{"formula": "C5H2N3Cl", "sg": "P1", "xc": "r²SCAN+D4", "E_latt [kJ mol⁻¹]": 79.7}
{"formula": "rhombohedral F3 P1 S1", "sg": "R3m", "xc": "r²SCAN+D4", "E_latt [kJ mol⁻¹]": 23.0}
{"formula": "AsH3", "sg": "R3", "xc": "rev-vdW-DF2", "E_latt [kJ mol⁻¹]": 17.3}
{"formula": "monoclinic I1 N1 O1", "sg": "C2/m", "xc": "r²SCAN+D4", "E_latt [kJ mol⁻¹]": 46.5}